Simulation summary

At the HSE06 on r2SCAN geometries level, an H atom (neighbours In at 1.75 Å (which has 5 O), In at 2.26 Å (5 O); nearest O at 2.33 and 2.45 Å) at interstitial H (charge -1; as H on metal; nearest metals In at 1.8 Å, In at 2.3 Å, In at 2.5 Å, In at 2.5 Å and In at 3.2 Å) in non-crystalline In$_{2}$O$_{3}$ (remark: such values missed their lab check, which had only other elements; a learned potential made the glass; usually not the lowest form at this charge) shows a quadrupole coupling C_Q of ²H of 0.062 MHz and a field-gradient asymmetry η of 0.02.
According to r²SCAN, an H atom (of a hydroxyl; nearest O at 0.972 and 2.37 Å; its O has Ga at 1.96 Å (which has 4 O), In at 2.28 Å (5 O), In at 2.35 Å (5 O)) at interstitial H (charge +1; as a hydroxyl; nearest metals Ga at 2.4 Å, In at 2.7 Å, In at 2.7 Å, Ga at 2.9 Å and Ga at 3.1 Å) in a-InGaZnO (In:Ga:Zn = 4:1:1) (remark: such values missed their lab check, which had only other elements; a learned potential made the glass) has a quadrupole coupling C_Q of ²H of 0.283 MHz and a field-gradient asymmetry η of 0.05.